Compound	Space group	Functional	Cell volume per atom [A^3/atom]
AgPaSiO<sub>5</sub>	C2/c	DFT-r2SCAN	15.1